| compound | method | remark | decadic logarithm of the forward rate coefficient in s⁻¹ at 200 °C | decadic logarithm of the forward rate coefficient in s⁻¹ at 300 °C | decadic logarithm of the forward rate coefficient in s⁻¹ at 400 °C | log10 kb (s⁻¹ per site, unit coverages) at 300 °C |
|---|---|---|---|---|---|---|
| CF3* → CF2* + F* on Ir(211) | harmonic transition-state theory on optB88-vdW//rev-vdW-DF2 | the same calculation in rev-vdW-DF2 missed its lab check on barriers | 12.2 | 12.3 | 12.4 | 5.3 |